Simulation summary

## unpassivated InAs(110) surface, etch step (*AsH)(*Cl)InCl2 → the surface without it + InCl3(g) (InCl3 leaving; once the site has reacted with 3 HCl), 1.57 nm² cell
HSE06-D3(BJ)//r2SCAN+rVV10 results
remark: not checked against measurements; it's only for a move to another site
reaction energy with the adsorbed products as the final state: 0.00 eV

## adlayer of RhCp on Rh(100), 1.82 nm² cell
optB88-vdW//rev-vdW-DF2 results
remark: not checked against measurements; lies above a mixture of thinner and denser layers in rev-vdW-DF2
average formation energy per adsorbate at a coverage of 2.2 nm⁻², relative to bulk Rh and gas-phase CH4 and H2: 4.50 eV